Task: estimate the HSE06 with r2SCAN's spin-orbit shift result for a tungsten sulfoselenide/MoxW1−xSe2 (x = 0.75) heterobilayer.
Answer: calculated band gap E_g of Mo0.75W0.25Se2 1.776 eV and calculated band gap E_g of WSeS 1.904 eV

Task: estimate the r2SCAN+rVV10 result for Fm-3m TaN(100) on I-4 BPO4(100) (remark: this method failed a lab check: work of separation).
Answer: interfacial work of separation 0.88 J/m2